{"compound": "fluorine-functionalized amorphous HfO₂ at a coverage of 6.7 F/nm²", "system": "reaction Ru(dmbd)(CO)3 → Ru(dmbd)(CO)2* + CO (Ru(dmbd)(CO)3 = tricarbonyl(2,3-dimethylbutadiene)ruthenium), 1.19 nm² cell, gas at 10 Pa", "method": "transition-state theory on optB88-vdW//r²SCAN+rVV10", "remark": "not checked against measurements; one patch of a glass that a learned potential made; the slab has a lower form", "Arrhenius desorption energy E_des of the gaseous product, T = 250 °C [eV]": 0.45, "decadic logarithm of the rate constant for release of the gaseous product from the surface in s⁻¹ at 250 °C": 11.4}
{"compound": "amorphous SiO₂ with 4.1×10¹⁴ OH/cm²", "system": "reaction C2F3O2* + H2O → CF3COOH + OH* at a full inhibitor layer of CF3COOH (bound by CF3COOH + OH* → C2O2F3* + H2O; 3.4 per nm²), 1.45 nm² cell, gas at 10 Pa", "method": "transition-state theory on optB88-vdW//r²SCAN+rVV10", "remark": "r2SCAN+rVV10 missed its lab check on layers' densities and losses; one patch of a glass that a learned potential made; the slab has a lower form; with estimated vibrations", "Arrhenius desorption energy E_des of the gaseous product, T = 250 °C [eV]": 0.86, "decadic logarithm of the rate constant for release of the gaseous product from the surface in s⁻¹ at 250 °C": 9.0}